Relaxed structures from a DFT study of the reaction Sn-O + H2 → Sn-H + H-O of one molecule with one Sn-O bond in amorphous SnO2

They can include metastable forms, forms that only their symmetry keeps from distorting, and reference structures, such as a clean host or a free molecule. Many lattices were held, and may come from another functional. Learned potentials proposed many of the starting structures, and made any amorphous part.

A cell of the film with the gas or its products, at a minimum along the reaction's path (2 H, 70 O and 35 Sn atoms), relaxed in r2SCAN+rVV10:
107
Lattice="10.6012 -0.0528 0.2385 -0.0532 11.1189 -0.2633 0.2412 -0.2624 10.9249" pbc="T T T"
Sn 0.703 6.962 0.22
O 10.286 8.63 0.216
O 6.029 4.142 0.274
O 4.94 7.017 0.354
O 2.521 2.521 0.687
Sn 4.082 3.907 0.721
O 2.252 9.491 0.739
O 6.302 0.326 0.874
O 7.665 8.682 0.958
Sn 9.639 4.207 1.145
O 4.701 9.284 1.379
O 9.533 6.249 1.514
O 0.454 0.372 1.64
Sn 6.892 2.184 1.582
O 4.936 2.564 1.882
O 6.779 6.082 1.852
O 3.658 5.376 2.005
Sn 6.536 10.074 2.119
O 0.566 3.778 2.213
O 1.447 6.938 2.159
O 8.342 3.297 2.269
Sn 1.508 1.947 2.422
Sn 5 7.067 2.412
Sn 8.197 7.345 2.571
Sn 3.184 9.871 2.664
O 8.303 -0.093 2.86
O 3.092 0.749 3.012
Sn 1.908 5.11 3.08
O 6.533 8.365 3.212
O 9.635 8.547 3.281
Sn 10.041 10.575 3.278
O 2.779 3.244 3.37
O 1.308 9.699 3.424
O 6.46 1.604 3.534
O 3.488 8.018 3.462
O 5.058 10.448 3.645
Sn 4.435 2.151 3.807
O 0.389 1.26 3.993
H 8.649 1.62 4.012
O 0.198 5.824 4.031
Sn 0.661 7.854 4.025
O 5.112 6.306 4.243
O 7.975 6.279 4.268
H 9.077 2.139 4.375
O 5.572 3.621 4.841
O 2.672 5.452 4.939
Sn 7.113 2.295 5.359
O 8.149 3.992 5.396
Sn 6.436 5.359 5.369
O 9.977 10.438 5.352
Sn 3.705 7.206 5.494
O 4.721 1.314 5.632
Sn 9.314 5.711 5.648
Sn 5.534 10.376 5.627
O 1.773 2.623 5.747
O 1.855 8.016 5.674
O 7.372 0.347 5.86
Sn 0.889 0.881 5.946
O 10.019 7.598 6.011
O 2.243 10.754 6.191
O 4.363 8.922 6.271
O 7.062 9.078 6.511
Sn 1.97 4.382 6.563
O 5.164 6.329 6.736
O 7.685 6.109 6.881
Sn 8.654 10.341 6.86
O 10.581 4.978 6.974
O 6.529 2.818 7.278
O 3.873 4.041 7.28
Sn 0.706 7.814 7.419
Sn 4.651 2.182 7.488
O 2.441 6.234 7.467
O 10.22 0.674 7.746
O 5.069 0.039 7.755
Sn 6.582 7.587 7.837
Sn 2.934 10.636 8.042
O 9.538 8.983 8.155
O 2.97 1.608 8.271
O 1.171 3.585 8.324
O 8.956 3.06 8.473
O 7.819 0.355 8.606
O 1.775 9.057 8.648
Sn 4.005 5.642 8.655
O 4.792 7.541 8.831
Sn 10.153 4.668 8.983
O 6.042 5.086 9.013
O 10.634 6.612 9.188
Sn 7.056 3.258 9.263
O 7.853 7.03 9.424
O 6.794 9.245 9.359
Sn 9.45 1.231 9.534
O 5.441 1.944 9.513
Sn 6.081 -0.02 9.686
O 1.63 0.415 9.724
O 4.153 10.223 9.694
Sn 1.952 2.514 9.802
O 3.459 4.086 9.915
Sn 8.708 8.797 10.058
O 2.736 6.823 10.239
O 8.602 4.639 10.414
O 9.589 10.63 10.36
Sn 4.032 8.358 10.544
O 7.888 1.938 10.631
O 0.732 4.762 10.611
Sn 0.949 10.117 10.638
O 10.604 2.325 10.785
Sn 6.927 5.843 10.77

A cell of the film after the reaction (2 H, 70 O and 35 Sn atoms), relaxed in r2SCAN+rVV10:
107
Lattice="10.6012 -0.0528 0.2385 -0.0532 11.1189 -0.2633 0.2412 -0.2624 10.9249" pbc="T T T"
Sn 0.711 6.998 0.216
O 10.285 8.645 0.178
O 6.033 4.062 0.35
O 4.975 7.062 0.377
O 2.558 2.443 0.688
O 2.218 9.476 0.72
Sn 4.078 3.827 0.791
O 6.339 0.41 0.864
O 7.685 8.695 0.954
Sn 9.673 4.241 1.106
O 4.647 9.383 1.287
Sn 6.912 2.32 1.524
O 9.525 6.281 1.494
O 0.428 0.377 1.636
O 6.802 6.044 1.874
O 3.642 5.368 1.976
Sn 6.463 10.026 1.992
O 4.993 2.555 2.054
O 1.469 6.965 2.144
O 8.435 3.297 2.247
O 0.614 3.815 2.151
Sn 1.486 1.963 2.434
Sn 4.983 7.007 2.419
Sn 8.187 7.371 2.579
Sn 3.184 9.9 2.64
O 8.159 10.919 2.712
O 3.047 0.773 3.047
Sn 1.892 5.135 3.074
O 6.444 8.356 3.136
O 9.665 8.579 3.212
Sn 10.038 10.599 3.283
H 7.535 0.798 3.442
O 2.782 3.266 3.356
O 3.525 8.045 3.446
O 1.321 9.737 3.43
O 6.855 1.648 3.563
O 5.087 10.559 3.556
Sn 4.404 2.16 3.922
O 0.287 1.324 3.965
O 0.172 5.882 3.996
Sn 0.672 7.893 4.002
O 5.066 6.205 4.228
O 7.926 6.521 4.364
O 5.68 3.486 4.887
O 2.653 5.448 4.928
O 8.157 4.192 5.233
O 9.952 10.446 5.338
Sn 7.5 2.316 5.441
Sn 6.443 5.338 5.358
Sn 3.707 7.176 5.51
O 4.568 1.22 5.649
Sn 5.505 10.36 5.582
H 9.179 1.92 5.658
O 1.784 2.624 5.728
Sn 9.314 5.815 5.651
O 1.861 7.993 5.657
O 7.29 0.266 5.85
Sn 0.817 0.924 5.929
O 10.024 7.689 5.992
O 4.321 8.934 6.215
O 2.139 10.756 6.198
O 7.043 9.03 6.54
Sn 1.988 4.381 6.557
O 5.209 6.329 6.715
Sn 8.611 10.332 6.839
O 10.61 5.018 6.936
O 7.719 6.061 6.952
O 6.604 2.831 7.255
O 3.908 4.036 7.283
Sn 4.717 2.177 7.444
O 2.503 6.238 7.443
Sn 0.706 7.873 7.398
O 5.075 0.027 7.741
O 10.23 0.625 7.767
Sn 6.612 7.549 7.85
Sn 2.927 10.671 8.007
O 9.526 8.998 8.152
O 3.029 1.631 8.274
O 1.208 3.616 8.318
O 9.014 3.074 8.435
O 7.827 0.365 8.601
O 1.799 9.068 8.642
Sn 3.999 5.616 8.691
O 4.814 7.51 8.828
Sn 10.172 4.7 8.94
O 6.036 5.051 9.079
O 10.65 6.642 9.145
Sn 7.109 3.26 9.23
O 6.788 9.253 9.399
Sn 9.489 1.23 9.521
O 5.488 1.959 9.483
O 7.853 7.031 9.463
Sn 6.081 -0.016 9.659
O 1.612 0.434 9.69
O 4.139 10.239 9.668
Sn 1.99 2.517 9.788
O 3.476 4.067 9.973
Sn 8.714 8.809 10.044
O 2.753 6.81 10.23
O 8.59 4.634 10.383
O 9.584 10.644 10.375
Sn 4.019 8.372 10.502
O 7.95 1.977 10.601
O 0.731 4.813 10.569
Sn 0.949 10.138 10.623
O 10.647 2.35 10.766
Sn 6.933 5.827 10.797

A cell of the film after the reaction (2 H, 70 O and 35 Sn atoms), relaxed in r2SCAN+rVV10:
107
Lattice="11.0548 -0.0293 0.2936 -0.033 10.9348 0.0089 0.2999 0.0115 10.9934" pbc="T T T"
O 2.588 1.461 0.225
Sn 10.983 5.644 0.32
O 4.869 3.145 0.354
O 1.927 9.086 0.428
O 10.293 10.599 0.391
Sn 2.758 3.555 0.536
O 0.717 3.998 0.916
Sn 2.844 7.259 0.873
O 7.86 2.945 0.961
O 5.911 6.248 1.017
Sn 10.988 8.841 1.033
Sn 3.477 10.609 0.971
Sn 6.184 1.759 1.307
Sn 9.46 1.717 1.449
O 3.519 5.29 1.381
O 9.307 5.764 1.507
O 0.618 6.996 1.485
Sn 7.681 7.062 1.619
O 4.249 8.817 1.6
O 9.062 8.591 1.829
O 7.896 0.57 2.032
O 0.122 1.385 2.033
O 4.867 0.605 2.337
Sn 5.338 4.922 2.407
O 2.558 2.987 2.456
O 2.465 0.237 2.842
O 6.655 8.399 2.848
O 0.368 9.184 2.77
O 5.522 3.016 2.885
Sn 0.641 3.299 2.949
O 2.663 7.388 2.913
O 7.31 5.475 3.008
O 9.632 3.256 3.076
Sn 8.112 9.802 3.118
Sn 4.541 8.126 3.489
Sn 0.6 0.08 3.585
Sn 3.785 1.692 3.591
Sn 9.216 5.214 3.595
O 0.257 5.284 3.591
Sn 0.773 7.301 3.583
O 4.933 6.152 3.921
O 9.636 10.588 4.348
O 9.12 7.171 4.378
O 0.546 1.973 4.528
O 4.054 9.788 4.479
H 9.076 2.242 4.628
O 7.15 10.511 4.689
O 3.248 3.148 4.801
H 6.585 3.427 4.758
O 4.946 1.225 5.286
O 3.399 7.47 5.318
O 0.778 8.047 5.424
O 8.602 2.005 5.456
O 1.331 10.736 5.53
O 9.267 4.711 5.598
O 6.067 8.149 5.713
Sn 5.528 10.265 5.828
Sn 2.461 9.108 5.944
Sn 8.633 0.079 6.099
O 6.786 5.649 6.088
Sn 4.885 6.398 6.067
Sn 8.035 7.248 6.13
Sn 7.592 3.697 6.17
Sn 4.276 2.783 6.425
Sn 0.849 1.541 6.553
O 3.795 4.764 6.81
O 8.437 9.102 6.828
O 0.681 3.428 7.016
O 6.842 0.387 7.113
O 3.984 9.966 7.082
O 2.788 1.722 7.188
O 5.986 3.351 7.344
O 10.034 0.736 7.4
O 9.766 6.715 7.418
Sn 10.426 4.793 7.477
O 1.132 5.93 7.763
O 8.777 3.671 7.884
O 4.096 7.05 7.853
O 1.95 8.753 7.942
Sn 0.261 7.718 8.097
O 7.203 7.093 8.208
O 1.035 0.722 8.568
Sn 2.94 5.402 8.551
O 4.791 1.706 8.759
Sn 3.992 8.835 8.77
O 10.111 9.202 8.779
O 6.018 9.364 8.825
Sn 8.077 8.76 8.904
Sn 6.364 0.392 9.132
Sn 2.831 1.326 9.205
Sn 5.714 3.443 9.391
Sn 10.253 0.194 9.452
O 2.769 3.487 9.483
O 4.768 5.171 9.451
O 7.255 2.16 9.592
O 8.232 10.654 9.57
O 10.296 4.787 9.751
O 3.608 10.465 9.808
O 7.216 4.776 9.923
Sn 8.749 3.506 9.953
Sn 6.199 6.549 9.951
O 4.484 7.646 10.333
O 10.058 2.012 10.424
O 2.194 6.064 10.352
O 10.973 7.495 10.432
O 7.752 7.74 10.664
O 5.826 0.316 11.056

A cell of the film after the reaction (2 H, 70 O and 35 Sn atoms), relaxed in r2SCAN+rVV10:
107
Lattice="11.0548 -0.0293 0.2936 -0.033 10.9348 0.0089 0.2999 0.0115 10.9934" pbc="T T T"
O 2.638 1.451 0.23
Sn 11.027 5.635 0.322
O 10.335 10.586 0.296
O 1.946 9.071 0.39
O 4.928 3.181 0.522
Sn 2.758 3.539 0.581
Sn 2.868 7.242 0.835
O 7.841 2.871 0.943
O 0.776 4.003 0.935
Sn 3.473 10.561 0.921
O 5.928 6.237 0.982
Sn 10.993 8.845 0.988
O 3.543 5.282 1.36
O 0.653 6.993 1.45
Sn 6.217 1.687 1.473
Sn 9.471 1.698 1.452
O 9.332 5.78 1.478
O 4.289 8.784 1.527
Sn 7.7 7.042 1.575
O 9.057 8.587 1.783
O 0.142 1.331 2.001
O 7.928 0.521 2.071
O 4.807 0.53 2.338
Sn 5.385 4.844 2.341
O 2.596 2.975 2.512
O 0.306 9.149 2.739
O 2.38 0.111 2.774
O 6.667 8.355 2.82
O 9.693 3.31 2.887
O 2.682 7.408 2.865
O 5.528 2.966 2.997
Sn 0.635 3.239 2.983
O 7.328 5.41 2.961
Sn 8.137 9.736 3.146
Sn 4.573 8.1 3.417
Sn 0.802 7.286 3.543
Sn 0.517 0.034 3.583
Sn 3.634 1.492 3.592
Sn 9.238 5.181 3.556
O 0.287 5.277 3.575
O 4.939 6.115 3.846
O 9.086 7.132 4.355
O 4.081 9.74 4.441
O 9.597 10.53 4.388
O 0.233 1.903 4.514
O 7.125 10.448 4.675
O 2.649 2.603 4.94
H 5.347 3.705 5.06
O 4.884 1.172 5.207
O 8.071 2.022 5.306
O 3.384 7.432 5.264
O 0.784 8.074 5.367
O 1.434 10.762 5.463
O 9.367 4.659 5.563
O 6.09 8.052 5.675
Sn 5.531 10.258 5.806
Sn 2.482 9.082 5.905
O 6.831 5.5 6.033
Sn 4.888 6.371 5.962
Sn 8.579 0.232 6.069
Sn 8.043 7.24 6.119
Sn 4.233 2.854 6.168
Sn 7.797 3.642 6.273
Sn 1.048 1.619 6.416
O 3.782 4.763 6.759
O 8.404 9.139 6.784
O 0.824 3.467 7.003
O 4.011 9.923 7.047
O 6.769 0.358 7.136
O 10.077 0.836 7.31
O 2.966 1.767 7.253
O 6.058 3.497 7.45
H 5.847 4.449 7.351
O 9.828 6.708 7.388
Sn 10.561 4.817 7.481
O 1.208 5.963 7.749
O 4.163 7.02 7.798
O 8.937 3.693 7.927
O 2 8.737 7.913
Sn 0.3 7.732 8.096
O 7.265 7.058 8.15
O 1.111 0.765 8.481
Sn 3 5.39 8.554
Sn 4.038 8.809 8.735
O 10.164 9.229 8.698
Sn 8.127 8.769 8.838
O 4.889 1.726 8.898
O 6.061 9.33 8.866
Sn 6.418 0.374 9.173
Sn 2.899 1.347 9.205
O 4.885 5.13 9.339
Sn 10.318 0.24 9.351
O 7.367 2.17 9.467
O 2.838 3.504 9.528
O 8.297 10.656 9.521
Sn 5.779 3.387 9.592
O 10.38 4.779 9.754
O 3.67 10.455 9.779
Sn 6.254 6.548 9.911
Sn 8.826 3.5 9.979
O 7.289 4.768 9.971
O 2.227 6.075 10.322
O 4.499 7.585 10.276
O 10.126 2.016 10.434
O 10.989 7.49 10.409
O 7.798 7.727 10.604
O 5.91 0.339 11.098

A cell of the film after the reaction (2 H, 70 O and 35 Sn atoms), relaxed in r2SCAN+rVV10:
107
Lattice="11.0548 -0.0293 0.2936 -0.033 10.9348 0.0089 0.2999 0.0115 10.9934" pbc="T T T"
Sn 0.015 5.717 0.229
O 2.59 1.443 0.285
O 10.372 10.57 0.334
O 4.892 3.111 0.404
O 1.978 9.138 0.443
Sn 2.708 3.5 0.685
O 7.895 2.967 0.895
O 5.898 6.221 0.94
Sn 2.903 7.288 0.89
Sn 11.01 8.869 1.014
Sn 3.468 10.614 1.043
O 0.77 4.053 1.079
Sn 6.26 1.731 1.374
O 3.513 5.255 1.426
O 9.266 5.849 1.443
O 0.72 7.125 1.467
Sn 7.636 7.126 1.534
Sn 9.52 1.872 1.571
O 4.292 8.824 1.603
O 9.053 8.627 1.792
O 7.963 0.61 2.058
O 0.132 1.349 2.085
O 4.883 0.604 2.369
Sn 5.344 4.879 2.373
O 2.491 2.981 2.644
O 6.652 8.428 2.799
O 0.341 9.222 2.775
O 2.498 0.245 2.927
O 5.681 2.995 2.894
O 7.251 5.498 2.905
O 2.719 7.406 2.923
O 9.744 3.387 3.03
Sn 8.145 9.806 3.152
Sn 0.669 3.517 3.393
Sn 9.118 5.292 3.493
Sn 4.619 8.087 3.482
Sn 0.588 0.096 3.615
Sn 3.847 1.731 3.635
O 11.126 5.549 3.645
Sn 0.837 7.394 3.582
O 4.925 6.124 3.893
O 8.911 7.232 4.338
O 9.592 10.594 4.414
O 4.006 9.644 4.52
O 0.478 1.86 4.646
O 3.825 3.385 4.739
O 7.046 10.475 4.666
O 1.062 4.257 5.279
O 4.736 1.071 5.388
O 8.157 2.073 5.433
O 9.212 4.706 5.445
O 3.273 7.302 5.396
O 0.719 8.034 5.432
O 1.346 10.668 5.592
O 5.977 8.038 5.677
Sn 5.469 10.155 5.856
O 6.753 5.495 5.976
Sn 4.803 6.246 6.036
Sn 2.428 9.001 5.984
Sn 8.488 0.219 6.062
Sn 7.937 7.234 6.09
Sn 7.754 3.7 6.389
Sn 4.33 2.723 6.505
Sn 0.797 1.424 6.613
O 8.33 9.13 6.769
Sn 10.76 4.803 6.857
O 3.793 4.667 6.958
O 6.694 0.31 7.146
O 3.911 9.903 7.114
O 2.667 1.928 7.247
H 0.326 3.031 7.341
O 6.061 3.346 7.35
O 9.858 6.606 7.285
O 9.937 0.726 7.422
O 1.12 5.737 7.846
O 9.147 3.806 7.879
O 4.201 6.981 7.902
O 1.933 8.567 7.996
O 7.253 7.028 8.121
Sn 0.209 7.57 8.145
O 1.047 0.601 8.574
Sn 2.977 5.392 8.649
O 4.748 1.762 8.729
O 10.096 9.124 8.733
Sn 3.947 8.795 8.799
Sn 8.055 8.758 8.804
O 5.992 9.294 8.835
Sn 6.312 0.338 9.151
Sn 2.8 1.338 9.251
O 7.31 2.132 9.432
Sn 5.755 3.407 9.45
Sn 10.218 0.124 9.456
O 4.787 5.105 9.544
O 2.628 3.483 9.612
O 8.2 10.611 9.566
O 7.302 4.754 9.813
O 3.678 10.5 9.797
Sn 8.802 3.436 9.889
H 11.243 3.801 9.919
Sn 6.205 6.53 9.879
O 10.579 4.515 10.034
O 4.502 7.628 10.34
O 10.097 1.962 10.433
O 2.22 6.136 10.383
O 10.924 7.413 10.456
O 7.738 7.729 10.567
O 5.854 0.359 11.073
